Calculated properties

formula  space group  system  theory  remark  result
HfZrTiPtAu$_{2}$Al$_{3}$  Pm  -  PET-OMAD-S (machine-learned potential)  -  volume 17.3 Å3/atom
NiCuIn$_{4}$  P4/mmm  -  OFR2  doubtful: it includes the strain energy of another functional's geometry  formation enthalpy -0.14 eV atom⁻¹
Cu2CdSnS3Se  Cm  neutral Se vacancy, 32-atom cell, from the pure elements  PBEsol  -  energy of formation 1.55 eV
VW$_{2}$CN$_{2}$  P$\bar{6}$m2  neutral N on the C site (N$_{C}$), simulation box of 24 atoms  BEEF-vdW  -  density of states within about 0.4 eV of the Fermi energy 0.424 states/eV per atom
Hf$_{2}$Ni$_{9}$As  P4/mmm  substitutional P on the As site (P$_{As}$), 1 out of 4  PET-OMat-S (machine-learned potential)  -  ΔE$_{sub}$ -0.30 eV
ilmenite NiTiO$_{3}$  -  substitutional W on the Ti site (W$_{Ti}$), 1 out of 8  r²SCAN+rVV10  not the ground state; doubtful  ΔE$_{sub}$ 4.53 eV
ordered InP$_{0.5}$As$_{0.5}$(1 0 0) slab  Pmn2$_{1}$  10.6 Å thick layer  LDA  -  conduction band minimum below the vacuum level 4.37 eV
Li$_{2}$BeGe  Imm2  -  SevenNet-l3i5 (machine-learned potential)  -  volume 12.7 Å3/atom
Cd$_{2}$OSe(1 0 0) slab  Cmc2$_{1}$  9.3 Å thick layer  r2SCAN  -  conduction band minimum below the vacuum level 4.63 eV
Sn$_{3}$GeSi$_{10}$  Cm  neutral vacant Si site (Va$_{Si}$) (site 6 of 10), supercell size: 42 atoms, reference: pure elements  HSE06  doubtful: it includes the strain energy of another functional's geometry  energy of formation 2.60 eV
CaH$_{4}$O$_{2}$Br$_{2}$  C2/m  -  HSE06+BSE  -  binding energy of the first direct exciton 1.083 eV; photon energy of the first optically allowed exciton resonance 5.212 eV; strong optical absorption onset E$_{onset}$ at 10 μm⁻¹ 5.061 eV; reflectance at 589 nm 7.505 %; 589 nm refractive index 1.755
TiCu$_{7}$Al$_{5}$  C2  substitutional Si on the Al site (Si$_{Al}$) (next to 6 Cu), 1 out of 10  LDA  -  density of states within about 0.4 eV of the Fermi energy 0.365 states/eV per atom
KTl  P6$_{3}$/mmc  -  HSE06  -  calculated band-gap energy 0.00 eV
MgMn$_{2}$Cl$_{6}$  C2/m  ultrathin sheet, thickness 1 layer  rVV10  not the ground state  largest single-site spin moment (m$_{max}$) 4.491 μ_B
Ta$_{2}$NbIr  P4$_{2}$/mmc  neutral vacant Ir site (Va$_{Ir}$), supercell size: 32 atoms, reference: pure elements  OFR2  doubtful: it includes the strain energy of another functional's geometry  energy of formation 5.73 eV
Ti5NiSb3  P63/mcm  Mg substituting for Ti (8-fold site), 1 in 20  PBEsol  -  density of states within about 0.4 eV of the Fermi energy 0.767 states/eV per atom